DFT results

formula & space group & theory & remark & result \\
\hline
CaBiAlO4 & Cmcm & DFT (r2SCAN) & - & nearest neighbours (Al–O) 1.73 Å; nearest neighbours (Bi–O) 2.21 Å; nearest neighbours (Ca–O) 2.33 Å \\
Ba4Bi2O9 & P-1 & DFT (r2SCAN) & - & mean Bader charge (Ba) 1.59 e; mean Bader charge (Bi) 2.51 e; mean Bader charge (O) -1.27 e \\
monoclinic CaGaGe$_3$ & P2$_1$/m & DFT (r2SCAN) & metallic, and in good metals electrons carry most of the heat & bulk over shear modulus 1.44; longitudinal sound speed 4.78 km/s; transverse sound speed 2.87 km/s; mean sound speed 3.18 km/s; Debye temperature 335 K; minimum lattice thermal conductivity 0.73 W/(m K) \\
monoclinic La$_4$MgGe$_2$ & Cc & DFT (r2SCAN) & - & states at the Fermi level per eV per atom of its element (La 5d) 1.01; states at the Fermi level per eV per atom of its element (La 4f) 0.080; states at the Fermi level per eV per atom of its element (Ge 4s) 0.019; states at the Fermi level per eV per atom of its element (Ge 4p) 0.18 \\